Simulation summary

At the revTPSS level, TiVW2N2 in C2221 (-3% biaxial strain in the (001) plane) shows a density of states within about 0.4 eV of the Fermi level of 0.413 states/eV per atom.
According to LDA, MnFe2CoNi8 in Pmm2 has a density of states within about 0.4 eV of the Fermi level of 0.915 states/eV per atom, a spin polarisation near the Fermi level of -35.36 % and a largest spin moment on one atom of 3.067 μB.
At the PBE+D3(BJ) level, Mo2SbTe3 in P3m1 (using the Bi2SbTe3 cell parameters) shows a density of states within about 0.4 eV of the Fermi level of 0.953 states/eV per atom, a spin polarisation near the Fermi level of 0.10 % and a largest spin moment on one atom of 0.179 μB.
According to PBEsol, BaSr2Nb3O9 in P4/mmm (ε_biax = +2.4% in the (110) plane, all other strains zero) has a density of states within about 0.4 eV of the Fermi level of 0.252 states/eV per atom and a mean in-plane stress, positive in tension of 9.128 GPa.
According to PBE, Li6SiWSe8 in P-42m has a density of states within about 0.4 eV of the Fermi level of 0.472 states/eV per atom.
At the SCAN level, HfZr2NbO8 in Cm (remark: doubtful) shows a density of states within about 0.4 eV of the Fermi level of 0.252 states/eV per atom.
At the r2SCAN level, SrAlSn in P63/mmc (on the lattice of SrGaSn) shows a density of states within about 0.4 eV of the Fermi level of 0.233 states/eV per atom.
According to PBE, PbSi2Ge3 in Cm (ε_biax = +2.25% in the (100) plane, all other strains zero) has a density of states within about 0.4 eV of the Fermi level of 0.128 states/eV per atom, an energy relative to the unstrained cell of 9.678 meV/atom and a mean in-plane stress, positive in tension of 2.576 GPa.
At the PBE level, C14 ZrMn2 in P63/mmc (nonmagnetic calculation) shows a density of states within about 0.4 eV of the Fermi level of 1.360 states/eV per atom.
According to PBEsol, Sr3CdFe2O6 in C2/m has a density of states within about 0.4 eV of the Fermi level of 0.332 states/eV per atom, a spin polarisation near the Fermi level of -53.92 % and a largest spin moment on one atom of 2.785 μB.
According to PBE, HfZrTiN3 in C2/m (+1% biaxial strain in the (001) plane, other dimensions held) has a density of states within about 0.4 eV of the Fermi level of 0.328 states/eV per atom.
At the r2SCAN+D3(BJ)-ATM level, Th5Sb3 in P63/mcm shows a density of states within about 0.4 eV of the Fermi level of 1.025 states/eV per atom.
At the r2SCAN level, Ca3LaPb8 in P-4m2 shows a density of states within about 0.4 eV of the Fermi level of 0.523 states/eV per atom.
At the PBE level, ordered PdTeSe0.5S0.5 in P3m1 (P3m1 ordering, 38% unlike pairs) shows a density of states within about 0.4 eV of the Fermi level of 0.456 states/eV per atom.
According to r2SCAN, TiCrAlC in P3m1 (at 4 GPa) has a density of states within about 0.4 eV of the Fermi level of 0.581 states/eV per atom.
According to r2SCAN, MoSn3S8 in R-3m has a density of states within about 0.4 eV of the Fermi level of 0.449 states/eV per atom.